a-InZnO (In:Zn = 2:1), O atom (bonded to 1 In and 2 Zn; 3.26 Å from the defect) at an O vacancy (charge +2; the missing O was bonded to 1 In and 3 Zn; nearest metals Zn at 2.0 Å, Zn at 2.0 Å, Zn at 2.3 Å, In at 2.7 Å and In at 3.3 Å)
functional: LAK on r²SCAN geometries
remark: such values missed their lab check; a learned potential made the glass
C_Q (e²qQ/h) of ¹⁷O: 3.79 MHz

bond-breaking step that turns adsorbed CH₃Cl into adsorbed CH₃ plus chlorine adatom on Al/Rh-terminated RhAl(110)
functional: r²SCAN+rVV10//rev-vdW-DF2
remark: not checked against measurements
surface reaction energy ΔE, each adsorbate in its own cell: -1.33 eV

perovskite-phase NdScO₃, stress-free, space group Pnma, pseudocubic axes a ≤ b ≤ c, single domain at 0 K and fixed strain
functional: r²SCAN+rVV10 with PBEsol's Born charges and ε∞
remark: not checked against measurements
relative permittivity εr in the a direction from the D–E chord between ±1 MV/cm: 23.8
change in a-axis polarization from 0 to 1 MV/cm: 2.02 μC cm⁻²
stored energy density at 1 MV/cm along a: 1.00 J/cm³

TiN(111), with a full layer of F in the places of the next N, reaction F* + aniline → NHPh* + HF, 0.93 nm² cell, gas at 10 Pa
functional: transition-state theory on optB88-vdW//r²SCAN+rVV10
remark: not checked against measurements
−kB d ln k_des/d(1/T) of the gaseous product at 250 °C: 0.17 eV
log10 of the desorption rate constant of the gaseous product in s⁻¹ at 250 °C: 12.6

a-HfO₂ with a surface OH coverage of 6.7 per nm², reaction O-H* + Hf(OtBu)4 → O-Hf(OtBu)3* + tBuOH (Hf(OtBu)4 = tetrakis(tert-butoxo)hafnium) at a full inhibitor layer of bis(dimethylamino)dimethylsilane (bound by SiMe2(NMe2)2 + H* → SiC4H12N* + C2H7N; 1.7 per nm²), less one molecule per cell,, 1.19 nm² cell
functional: rev-vdW-DF2//r²SCAN+rVV10
remark: not checked against measurements; one patch of a glass that a learned potential made
ETS relative to the separated reactants: -0.58 eV
ETS(inhibited) − ETS(uninhibited), each at its best site: 0.92 eV
ΔE, separated reactants → adsorbed products: -0.89 eV
ΔE, separated reactants → separated products: -0.70 eV

gas-phase dissociation Hthd → (CH3)2CC(OH)CHC(O)C(CH3)3 + CH3, parent molecule: 2,2,6,6-tetramethyl-3,5-heptanedione (enol)
functional: ωB97M-V//ωB97X-D3(BJ)
remark: not checked against measurements
0 K bond dissociation energy: 3.16 eV

rutile GeO2 (P42/mnm), As on Ge's site next to a vacancy of O, charge +1
functional: r²SCAN
remark: such values missed their lab check
initial-state O 1s BE shift vs. the perfect crystal (avg. of 2 atoms, 2.9 Å from defect center): 0.55 eV
initial-state O 1s BE shift vs. the perfect crystal (avg. of 2 atoms, 3.3 Å from defect center): 0.64 eV
initial-state shift in O 1s core-electron binding energy (ΔCEBE) from its perfect-crystal value, for a single atom 3.6 Å from the defect center: 0.42 eV
initial-state shift in Ge 2p core-electron binding energy (ΔCEBE) from its perfect-crystal value, for a single atom 3.7 Å from the defect center: 0.21 eV
initial-state shift in O 1s core-electron binding energy (ΔCEBE) from its perfect-crystal value, for a single atom 4.5 Å from the defect center: 0.70 eV

clean, 2×1-reconstructed (001) face of silicon, band of the Ge-H stretch of GeH bonded to three Si (one mode per cell) at the reacting site after the step SiH3CH3(g) → SiH2CH3* + H* (at neighbouring atoms of two dimers in one row (bare Ge and bare Ge)), 2.4 nm² cell
functional: rev-vdW-DF2
remark: the product may have lower forms
avg. bond length (stretching bonds): 1.559 angstrom

the reaction cyclo[CH(O)CH2CH2CHCHCH2CH2CH]* → cyclo[CCH2CH2CH(O)CHCH2CH2CH]* + H* on Rh(211)
functional: harmonic transition-state theory on r²SCAN+rVV10//rev-vdW-DF2
remark: the same calculation in rev-vdW-DF2 missed its lab check on barriers; the slab's lower magnetic state isn't used
200 °C forward rate constant, log10(k/s⁻¹): 9.0
300 °C forward rate constant, log10(k/s⁻¹): 9.6
400 °C forward rate constant, log10(k/s⁻¹): 10.1
log10(k_rev/s⁻¹) at 300 °C, per site at unit coverages: 6.8

unimolecular decomposition of WOCl₄(OH₂)(g) to WCl₄(OH₂)(g) and O(g)
functional: ωB97M-V//ωB97X-D3(BJ)
remark: not checked against measurements
0 K bond dissociation energy: 5.71 eV

silanol-terminated SiO₂ (α-cristobalite, (101) face) with 4.9 single ≡Si–OH sites per nm², N atom (in a molecule with no bond to the surface; bonded to 2 C and Hf; accepting an H bond from O; one of 4 alike) of intact adsorbed Hf(NEt2)4, coverage 0.61 per nm²
functional: r²SCAN on r²SCAN+rVV10 geometries
remark: at best metastable, as a reacted form is lower
ground-state Bader charge of N: -1.32 e
atoms-in-molecules (AIM) charge on N with the core vacancy present and its charge counted: -1.20 e
ΔN_Bader of the adsorbate (core-hole state minus ground state, overestimates charge transfer): 0.06
max–min spread in initial-state N 1s chemical shifts among like atoms: 0.48 eV

clean Ru(0001), ordered monolayer of the phosphonic acid C12H24F3O3P (R-PO(OH)2 → RPO3H* + ½ H2, R = 12,12,12-trifluorododecyl), 3.97 molecules per nm², 1 per cell
functional: rev-vdW-DF2
remark: this kind of calculation missed its lab check; such changes were mostly too negative
work function shift relative to the uncoated surface: -1.51 eV

amorphous phase of In-Ga-Zn-O with 2:1:3 cation stoichiometry, O atom (bonded to 3 In and 1 Ga; 3.97 Å from the defect) at an O vacancy (charge +2; the missing O was bonded to 2 In and 1 Zn; nearest metals Zn at 2.1 Å, In at 2.2 Å, In at 2.3 Å, In at 3.3 Å and Zn at 3.5 Å)
functional: r²SCAN
remark: not checked against measurements; a learned potential made the glass; without the cell's charged background, about 0.2 eV higher per unit of positive charge; with the core hole its sign may differ
O 1s BE shift (initial state only) vs. mean O BE of the defect-free film: -0.14 eV
initial-state O 1s core-level shift (CLS) from the same atom's binding energy in the pristine structure: 0.08 eV

hexagonal La2O3 (P-3m1), vacancy of O, on the O site with 6 La neighbours at a mean 2.73 Å, net spin 1 μB at charge +1 and 0 μB at charge 0
functional: r²SCAN
remark: the host also self-traps holes; such energies were too low in their lab check
vertical transition energy for radiative hole capture, initial charge state 0: 2.90 eV
vertical optical transition energy for hole ionization at q = +1: 4.07 eV

HF₂⁻-induced Ge–O bond breaking in the oxidized-SiGe model compound Ge(OH)₂F-OSiH₃ in water, 3 further explicit waters, etchant at 1 mol/L, associative path
functional: r²SCAN-D4/SMD//B3LYP-D4
remark: this method missed its lab check; the change with temperature is unreliable
log10(k_Eyring/s⁻¹) per bond at 80 °C with 1 mol/L etchant: 8.3

the reaction CH3CH(CH3)OH* → CH3CH(CH3)O* + H* on Ir(111)
functional: r²SCAN+rVV10//rev-vdW-DF2
remark: not checked against measurements
surface reaction energy ΔE, each adsorbate in its own cell: -0.05 eV

bare Cu(111), reaction Hf(NMe2)4 → Hf(NMe2)3* + NMe2* (Hf(NMe2)4 = tetrakis(dimethylamido)hafnium) at a full inhibitor layer of HCOOH (bound by HCOOH → CHO2* + ½ H2; 6.7 per nm²), 1.48 nm² cell, gas at 10 Pa
functional: transition-state theory on rev-vdW-DF2//r²SCAN+rVV10
remark: not checked against measurements; a lower path may exist; the inhibitors move aside, over an unknown barrier; with estimated vibrations
log10 of the rate constant from the adsorbed state in s⁻¹ at 250 °C: 5.4

a 4-atom Mn cluster on bare AlN(10-10), lowest form found, unreacted with the surface
functional: r²SCAN+rVV10
remark: this method missed its lab check; its magnetic state differs between methods; the flat form isn't level
binding energy per atom relative to isolated adatoms (positive = bound): 0.34 eV
energy required to detach a single atom from the cluster onto the bare surface as an isolated adatom: 0.81 eV
average energy per atom needed to remove all atoms of the cluster from the surface to vacuum as free atoms: 2.60 eV
dissociation energy into adsorbed 2-atom and 2-atom clusters: 0.29 eV

HCl adsorbed on bare InAs(110), coverage 0.64 per nm², intact
functional: HSE06-D3//r²SCAN+rVV10
remark: the same calculation in r2SCAN+rVV10 missed its lab check
E_ads (negative for stable adsorption): -0.57 eV

the gas-phase ligand exchange TiBr4 + Al(CH3)3 → Ti(CH3)Br3 + Al(CH3)2Br
functional: r²SCAN-D4//ωB97X-D3(BJ)
remark: not checked against measurements
ΔrH(298 K): -6.4 kJ mol⁻¹

amorphous phase of In-Ga-Zn-O with 10:1:1 cation stoichiometry, In atom (bonded to 6 O; 3.57 Å from the defect) at an O vacancy (charge 0; the missing O was bonded to 2 In and 1 Ga; nearest metals Ga at 1.8 Å, In at 2.1 Å, In at 2.6 Å, In at 3.1 Å and In at 3.2 Å)
functional: r²SCAN
remark: not checked against measurements; a learned potential made the glass; it may ionize in a larger cell; with the core hole its sign may differ
In 1s BE shift (initial state only) vs. mean In BE of the defect-free film: -0.04 eV
initial-state In 1s core-level shift (CLS) from the same atom's binding energy in the pristine structure: 0.04 eV

vapor-phase ligand metathesis of SiH₂Cl₂ with SiH₃N(CH₃)₂ giving SiHCl₂N(CH₃)₂ and SiH₄
functional: ωB97X-D3(BJ)
bond length r(Si–H) (reactant 1, reacting bond): 1.47 angstrom
Mayer bond index for the Si-H bond that reacts in the first reactant: 0.94
Si partial charge in the first reactant (Hirshfeld scheme): 0.35 e
reacting Si-N bond distance in reactant 2: 1.72 angstrom
Mayer bond order in reactant 2 of the Si–N bond involved in the reaction: 1.11
Hirshfeld charge on Si in the second reactant: 0.34 e

Si₃Ge (P-4m2) at a substitutional Bi doping level of 1.5×10²¹/cm³ (12.5% of Ge positions), ordered alloy, periodic array of neutral dopants, at the undoped r2SCAN lattice, no spin-orbit coupling
functional: LAK on r²SCAN geometries
remark: not checked against measurements; the Fermi level is uncertain; the sampled k-points may miss some valleys
height of the Fermi level above the conduction band bottom: 0.698 eV

amorphous phase of In-Ga-Zn-O with 2:1:1 cation stoichiometry, In atom (bonded to 4 O at 1.99 to 2.17 Å), defect-free, quenched sample 5
functional: r²SCAN with semicore states
remark: such values missed their lab check, which had only other elements; a learned potential made the glass
C_Q (e²qQ/h) of ¹¹⁵In: -306 MHz

amorphous Al2O3 with 7.2 OH per nm², reaction MoOF4 → MoOF3* + F* at a full inhibitor layer of (dimethylamino)trimethylsilane (bound by SiMe3(NMe2) + H* → SiC3H9* + C2H7N; 2.7 per nm²), less one molecule per cell,, 1.11 nm² cell, gas at 10 Pa
functional: transition-state theory on r²SCAN+rVV10
remark: not checked against measurements; no saddle was found; one patch of a glass that a learned potential made; the product can fall back, so it assumes a further step that takes 1 s; the products lie above the transition state; the slab has a lower form; with estimated vibrations
lg(r_net / s⁻¹) per site, competing pathways excluded, T = 250 °C: -4.8
lg(r_net / s⁻¹) per site, competing pathways excluded, T = 400 °C: -6.3
lg(r_net / s⁻¹) per site, competing pathways excluded, T = 550 °C: -7.7

Ni–Bi pair (neutral atoms, isolated), lowest electronic state found, relative to the separate atoms
functional: scalar-relativistic LDA
remark: not checked against measurements; lacks spin-orbit coupling, which matters here
interaction potential at an internuclear distance of 1.6 Å: 8.805 eV
interaction potential at an internuclear distance of 1.8 Å: 0.740 eV
interaction potential at an internuclear distance of 2 Å: -2.332 eV
interaction potential at an internuclear distance of 2.2 Å: -3.236 eV

bond-breaking step that turns adsorbed CH₃CH₂CH₂ into adsorbed CH₃CHCH₂ plus hydrogen adatom on Al/Sc-terminated Al₃Sc(111)
functional: optB88-vdW//rev-vdW-DF2
remark: not checked against measurements
surface reaction energy ΔE, each adsorbate in its own cell: 0.05 eV

tetragonal PbTiO₃ (P4mm, No. 99), aluminum interstitial (Alᵢ)
functional: r²SCAN
QTAIM charge of the Al atom with the defect in the +3 charge state: 2.53 e

gaseous ScCl2(NCO)⁺, doublet, cation of: dichloro(isocyanato)scandium
functional: ωB97X-D3(BJ)
charge on the Sc atom from Hirshfeld population analysis (HPA): 0.90 e
partial charge per Cl atom (Hirshfeld): -0.12 e
Hirshfeld charge on the isocyanato ligand: 0.34 e
spin population (Hirshfeld) of the scandium atom: 0.01
integrated spin density on each Cl atom (Hirshfeld partitioning): 0.02
Hirshfeld spin population on the isocyanato ligand: 0.95

HF attack on SiCl₂(OH)-Cl with Si–Cl cleavage in water, 3 further explicit waters, etchant at 1 mol/L, associative path
functional: ωB97M-V/SMD//B3LYP-D4
remark: this method missed its lab check; the change with temperature is unreliable
Gibbs energy of activation at 80 °C taken as the largest increase from the reactants or any preceding minimum: 54.9 kJ mol⁻¹
log10(k_Eyring/s⁻¹) per bond at 80 °C with 1 mol/L etchant: 4.7

SiO2 on Si(001) under 1.5% biaxial compression, Si atom (bonded to 3 Si at 2.30 to 2.33 Å; 0.0 Å from the defect's centre; 0.9 Å into the Si from the interface) at a Si dangling bond (backed by three Si, a centre of the Pb family) (charge 0; spin moment 1 μB; 0.9 Å into the Si from the interface) in a stack
functional: HSE
remark: one small model of the interface
IAO-derived net atomic charge q(Si) in the ground state: -0.07 e

Al₂Ca (Fd3̄m, No. 227), 0.2 at.% excess Ca
functional: PBEsol + transition-state theory with r²SCAN vibrations
remark: the same calculation in r2SCAN missed its lab check on diffusion in compounds; a lower path may exist
Ea of the net-transport (non-tracer) diffusivity of Ca at 300 °C: 1.51 eV
base-10 logarithm of the net-transport diffusion coefficient of calcium, as distinct from its tracer value, in cm²/s at 100 °C: -25.3
base-10 logarithm of the net-transport diffusion coefficient of calcium, as distinct from its tracer value, in cm²/s at 300 °C: -18.2
base-10 logarithm of the net-transport diffusion coefficient of calcium, as distinct from its tracer value, in cm²/s at 400 °C: -16.3